{"compound": "the reaction Al(EtCp)Cl* → AlCl* + (EtCp)* on Al-terminated NiAl(100)", "method": "r2SCAN+rVV10//rev-vdW-DF2", "remark": "this method puts whole depositions too far uphill; an adsorbate's ring lies on the surface, and has nearly left its metal", "reaction energy at infinite separation of the adsorbed species [eV]": -0.96}
{"compound": "amorphous indium zinc oxide with an atomic In:Zn ratio of 1:3", "system": "Zn atom (bonded to 4 O at 1.93 to 1.98 Å), melt-quench model no. 6, without defects", "method": "HSE06 on r2SCAN geometries", "remark": "such values missed their lab check; a learned potential made the glass", "⁶⁷Zn C_Q [MHz]": 15.5}
{"compound": "SiO2 on Si0.75Ge0.25(110) strained to Si", "system": "Si dangling bond (backed by three Si, a centre of the Pb family) near the interface, 0.9 Å into the Si0.75Ge0.25 from interface 1, total charge 0, reaction: Si-H + H2O → Si-OH + H2", "method": "DFT (r2SCAN)", "remark": "one path at one site in one model; not checked against measurements", "initial-state energy relative to the isolated neutral passivated site and gas-phase H2O [eV]": -0.21, "TS energy vs. isolated neutral passivated site + H2O(g) [eV]": 1.30, "ΔE of the final state (reference: passivated site alone at q = 0 and free H2O) [eV]": -0.59}
{"compound": "amorphous mixed oxide of indium, gallium and zinc in the atomic proportions 2:3:1", "system": "O atom (bonded to 1 In, 2 Ga and 1 Zn at 1.91 to 2.22 Å), melt-quench model no. 7, without defects", "method": "DFT (r2SCAN)", "remark": "such values missed their lab check; a learned potential made the glass; the sign means little, as η is near 1", "¹⁷O quadrupole coupling C_Q (eQV_zz/h) [MHz]": 2.72, "quadrupolar asymmetry parameter η_Q": 0.90}
{"compound": "SnCl4 + HBr → SnBrCl3 + HCl (gas-phase protonolysis)", "method": "ωB97X-D3(BJ)", "length of the reacting Sn–Cl bond in the first reactant [Å]": 2.28, "Mayer's bond order for the reacting tin-chlorine bond in the first-listed reactant": 1.04, "Hirshfeld charge q_Sn in reactant 1 [e]": 0.56, "reacting H-Br bond distance in reactant 2 [Å]": 1.42, "Mayer bond order of the reacting H-Br bond in the second reactant": 0.99}
{"compound": "amorphous mixed oxide of indium, gallium and zinc in the atomic proportions 3:2:1", "system": "Ga atom (bonded to 5 O; to 4 O without the defect; 3.93 Å from the defect) at an O vacancy (charge 0; the missing O was bonded to 3 In and 1 Ga; nearest metals In at 1.9 Å, In at 2.1 Å, In at 2.4 Å, Ga at 2.4 Å and Ga at 3.7 Å)", "method": "HSE06 on r2SCAN geometries", "remark": "such values missed their lab check; a learned potential made the glass; it may ionize in a larger cell", "C_Q(⁷¹Ga) [MHz]": -8.2}
{"compound": "RuCp2 adsorbed on bare C54-TiSi2(001)", "system": "not dissociated, surface concentration 0.64E14 cm-2", "method": "r2SCAN+rVV10", "remark": "partly dissociated, with a bond stretched by over 18%; the thin slab distorts; the surface is metastable, as it has a lower form; a bond of the surface opens", "shortest bond from adsorbate C to surface Si [Å]": 1.97, "largest adsorption-induced change in C-C bond length [Å]": 0.103}
{"compound": "α-cristobalite SiO2(101) with 4.9 single silanols per nm²", "system": "reaction O-H* + SiMe3(NHSiMe3) + MeNH2 → O-SiMe3* + SiMe3(NH2) + MeNH2 (first ligand exchange), 1.63 nm² cell", "method": "HSE06-D3(BJ)//r2SCAN+rVV10", "remark": "not checked against measurements", "joint adsorption energy of both molecules before reaction, negative if bound [eV]": -1.81, "final-state energy with the by-product desorbed, referenced to the isolated reactants [eV]": -0.79, "ΔE_rxn (separated reactants → separated products, best site found) [eV]": -0.88}
{"compound": "gaseous Ni(CO)3(PMe3)", "system": "name: tricarbonyl(trimethylphosphine)nickel", "method": "B2GP-PLYP-D3(BJ)//ωB97X-D3(BJ)", "remark": "not checked against measurements; spin-contaminated; the ion is at best metastable", "anion VDE (anion is a weakly bound complex of fragments) [eV]": 1.14}
{"compound": "cubic Co", "space_group": "Fm-3m, no. 225", "system": "substrate-free layer, 4 nm thick, parallel to the (111) plane, 20-layer slab at 300 K, current in the [10-1] direction", "method": "RPBE on rescaled PBEsol geometries", "remark": "not checked against measurements; a lower magnetic state may have been missed", "ballistic conductance per unit width for a Fermi level shift of -0.2 eV [G₀/nm]": 62.1, "ballistic conductance per unit width for a Fermi level shift of -0.1 eV [G₀/nm]": 64.6, "ballistic conductance per unit width for a Fermi level shift of +0.1 eV [G₀/nm]": 69.4, "ballistic conductance per unit width for a Fermi level shift of +0.2 eV [G₀/nm]": 73.1}
{"compound": "polar Pca2₁ phase of HfO2 with 6.25 cat.% Sc and 6.25 cat.% P", "system": "stress-free, one Hf28Sc2P2O64 SQS, homogeneous ferroelectric reversal, oxygen shifting across the cation planes via the Pbcm phase", "method": "r2SCAN+rVV10", "volume per cation at the transition state [Å^3]": 32.35, "theoretical E_g (at the transition state) [eV]": 4.17}
{"compound": "bond-breaking step CH3OH* → CH3O* + H* on oxygen-precovered molybdenum (110), 10.7 O nm⁻²", "system": "surface cell area 1.12 nm²", "method": "RPBE//rev-vdW-DF2", "remark": "the layer rearranges into a lower form than its reference; the layer has a lower arrangement that the search missed", "reverse activation energy relative to the separately adsorbed products [eV]": 1.82}